According to r2SCAN+rVV10, InSnF3 [P21/m] has a mh* (∥ b) of 0.26 mₑ, a mh at 6° to [001] of 0.71 mₑ and an effective hole mass along a direction tilted 6° from the normal to the b–c plane of 8.8 mₑ.
At the r2SCAN+U+rVV10 level, Na3Li3CoBr8 [R-3m] shows a hole effective mass in the ab plane of 1.9 mₑ and a c-axis hole effective mass of 3.6 mₑ.